Calculated properties

With PET-OMat-S (machine-learned potential), we obtain for a neutral Hg vacancy defect (site 3 of 3) in Hg3 Se1 Te4 Zn2 (space group Imm2) (30-atom cell, from the pure elements) a formation enthalpy of 1.24 eV.

With PBEsol, we obtain for Ni4 Ru1 Ta1 (space group F-43m) a near-Fermi-level density of states (DOS, window half-width ≈ 0.4 eV) of 1.257 states/eV per atom, a spin polarization near EF of -10.00 % and a largest atomic spin magnetic moment of 0.293 μB.

With SevenNet-0 (machine-learned potential), we obtain for O-site P (site 3 of 4) in hexagonal yttrium indium oxide (space group P63cm) (1 in 18) a substitution energy of 6.00 eV.

With LDA, we obtain for Pt2 Sc2 Se7 (space group Fd-3m) (remark: doubtful: it includes the strain energy of another functional's geometry) a formation energy per atom of -0.87 eV per atom.

With r2SCAN-L, we obtain for the Ni1 S2 Te1 (11-20) surface (space group R-3m) (3.4 Å film) a work function Φ of 5.44 eV.

With r2SCAN+D3(BJ), we obtain for a sheet of 1T''-vanadium ditelluride (2 layers) a magnetic moment of 0.43 Bohr magnetons per atom.

With PET-OMAD-S (machine-learned potential), we obtain for InAlBi2 (space group I-42d) a G_Hill of 17.40 GPa, an E_Hill of 45.44 GPa, a C11 of 54.13 GPa, a C12 of 31.72 GPa, a C13 of 31.36 GPa and a C33 of 53.43 GPa.

With rVV10, we obtain for I2 S2 Zr1 (space group P-1) a theoretical widest DOS gap near the Fermi level EF of 1.123 eV and a theoretical HOMO-LUMO gap of 1.123 eV.